Computed values

B2GP-PLYP-D3(BJ)//ωB97X-D3(BJ) gives the gas-phase dissociative electron attachment e⁻ + InH3(NMe3) → InH3⁻ + NMe3 (remark: not checked against measurements) a thermochemical threshold Eth(0 K) of 0.52 eV. ωB97M-V//ωB97X-D3(BJ) predicts that the gas-phase dissociative electron attachment e⁻ + Sn(OH)(Me-amd) → Sn(Me-amd) + OH⁻ (Me-amd: N,N'-dimethylacetamidinato) (remark: not checked against measurements) has a thermochemical threshold Eth(0 K) of 2.23 eV. B2GP-PLYP-D3(BJ)//ωB97X-D3(BJ) gives the gas-phase ion-pair formation e⁻ + MoCl2(OMe) → MoCl2⁻ + OCH3⁺ (rearranged) + e⁻ (remark: not checked against measurements) a thermochemical threshold Eth(0 K) of 8.78 eV. r²SCAN-D4//ωB97X-D3(BJ) predicts that the gas-phase dissociative electron attachment e⁻ + RhCp(C2H4)(CO) → RhCp(C2H4)⁻ + CO (remark: not checked against measurements) has a thermochemical threshold Eth(0 K) of 1.38 eV. CCSD(T)//ωB97X-D3(BJ) gives the dissociative (e,2e) ionization of gas-phase GaCl3(AsH3) to AsH3⁺ and neutral GaCl3 (remark: not checked against measurements) a thermochemical threshold Eth(0 K) of 10.22 eV. ωB97M-V//ωB97X-D3(BJ) predicts that the gas-phase dissociative ionization e⁻ + SnMeBr → SnMe⁺ + Br + 2 e⁻ (remark: not checked against measurements) has a thermochemical threshold Eth(0 K) of 10.09 eV. r²SCAN-D4//ωB97X-D3(BJ) gives the gas-phase dissociative ionization e⁻ + AlCl2(NSi2H6) → AlCl2 + NSi2H6⁺ (rearranged) + 2 e⁻ (remark: not checked against measurements) a thermochemical threshold Eth(0 K) of 10.50 eV. r²SCAN-D4//ωB97X-D3(BJ) predicts that dissociative ionization of gaseous Ge2H4 into GeH2GeH + H⁺ + 2 e⁻ by electron impact (parent molecule: digermene) (remark: not checked against measurements) has a thermochemical threshold Eth(0 K) of 16.40 eV. r²SCAN-D4//ωB97X-D3(BJ) predicts that dissociative ionization of gaseous SnH(NH2) into Sn(NH2) + H⁺ + 2 e⁻ by electron impact (remark: not checked against measurements) has a thermochemical threshold Eth(0 K) of 16.25 eV. ωB97M-V//ωB97X-D3(BJ) predicts that the gas-phase dissociative electron attachment e⁻ + Zr(OMe)4(NH3) → Zr(OMe)3(NH3)⁻ + OCH3 (remark: not checked against measurements; spin-contaminated) has a thermochemical threshold Eth(0 K) of 4.79 eV. B2GP-PLYP-D3(BJ)//ωB97X-D3(BJ) gives the dissociative (e,2e) ionization of gas-phase Mg(CF3)2 to CF3⁺ and neutral Mg(CF3) (remark: not checked against measurements) a thermochemical threshold Eth(0 K) of 11.75 eV. r²SCAN-D4//ωB97X-D3(BJ) predicts that the reaction SO2(OH)(g) + e⁻ → SO2(g) + OH⁻(g) (remark: not checked against measurements) has a thermochemical threshold Eth(0 K) of -0.20 eV. ωB97M-V//ωB97X-D3(BJ) predicts that dissociative ionization of gas-phase SiHF2 by electron impact to give SiHF⁺ + F + 2e⁻ (remark: not checked against measurements) has a thermochemical threshold Eth(0 K) of 14.49 eV. PBE0-D3(BJ)//ωB97X-D3(BJ) predicts that dissociative ionization of gas-phase YOBr by electron impact to give YO⁺ + Br + 2e⁻ (remark: not checked against measurements) has a thermochemical threshold Eth(0 K) of 10.20 eV. B2GP-PLYP-D3(BJ)//ωB97X-D3(BJ) predicts that the gas-phase ion-pair formation e⁻ + NiCp(OH) → Ni(OH)⁺ + Cp⁻ + e⁻ (remark: not checked against measurements) has a thermochemical threshold Eth(0 K) of 10.05 eV. B2GP-PLYP-D3(BJ)//ωB97X-D3(BJ) gives dissociative ionization of gas-phase SiFCl by electron impact to give SiF⁺ + Cl + 2e⁻ (remark: not checked against measurements) a thermochemical threshold Eth(0 K) of 11.91 eV. CCSD(T)//ωB97X-D3(BJ) predicts that the gas-phase dissociative electron attachment e⁻ + SnMe2I → SnMe2 + I⁻ (remark: not checked against measurements) has a thermochemical threshold Eth(0 K) of -1.19 eV. PBE0-D3(BJ)//ωB97X-D3(BJ) gives the gas-phase dissociative electron attachment e⁻ + CF3CHFCF3 → CF3CHF + CF3⁻ (parent molecule: 1,1,1,2,3,3,3-heptafluoropropane) (remark: not checked against measurements) a thermochemical threshold Eth(0 K) of 2.23 eV. PBE0-D3(BJ)//ωB97X-D3(BJ) predicts that the gas-phase dissociative ionization e⁻ + AlH2(NCO) → AlH(NCO)⁺ + H + 2 e⁻ (remark: not checked against measurements) has a thermochemical threshold Eth(0 K) of 10.78 eV. CCSD(T)//ωB97X-D3(BJ) predicts that the gas-phase DEA reaction IrO2Cl + e⁻ → IrOCl⁻ + O (remark: not checked against measurements; a large triples correction; a ground state's spin is unsure) has a thermochemical threshold Eth(0 K) of 2.24 eV. B2GP-PLYP-D3(BJ)//ωB97X-D3(BJ) predicts that the gas-phase dissociative ionization e⁻ + Mn(EtCp) → Mn + EtCp⁺ + 2 e⁻ (remark: not checked against measurements; a ground state's spin is unsure) has a thermochemical threshold Eth(0 K) of 10.08 eV. ωB97M-V//ωB97X-D3(BJ) predicts that the gas-phase dissociative electron attachment e⁻ + SO2F2 → SOF2⁻ + O (remark: not checked against measurements) has a thermochemical threshold Eth(0 K) of 2.98 eV. B2GP-PLYP-D3(BJ)//ωB97X-D3(BJ) predicts that the gas-phase dissociative electron attachment e⁻ + RhMeF2 → RhMeF + F⁻ (remark: not checked against measurements) has a thermochemical threshold Eth(0 K) of 0.62 eV. B2GP-PLYP-D3(BJ)//ωB97X-D3(BJ) gives the formation of the AsH(SiH3)⁺/H⁻ ion pair (cation rearranged) in electron collisions with free AsH2(SiH3) molecules (remark: not checked against measurements) a thermochemical threshold Eth(0 K) of 10.52 eV.